{"compound": "triclinic Hf3SSeTe4", "space_group": "#1", "method": "r²SCAN+D3(BJ)", "energy of mixing from Hf3SSe5 and Hf3STe5 in the R3 structure [meV/atom]": 3.830}